- amorphous InGaZnO4 (cooled at 3 K/ps), In atom (neighbours O at 2.05, 2.10, 2.15, 2.17 and 2.37 Å; nearest metal Ga at 3.03 Å; 4.1 Å from the defect) at an O vacancy holding one H (charge 0; as H on metal; the missing O was bonded to 1 In, 1 Ga and 1 Zn; nearest metals Zn at 1.7 Å, In at 2.0 Å, Ga at 2.4 Å, Ga at 3.4 Å and Ga at 3.6 Å): LAK on r²SCAN geometries (remark: a learned potential made the glass; this form is never the stable one in HSE06) l = 0 component of the spin population in the atom's PAW augmentation sphere 0.001 electrons, p component of the local spin magnetization in the PAW sphere -0.001 electrons, d component of the site-projected spin magnetisation (PAW sphere) 0.000 electrons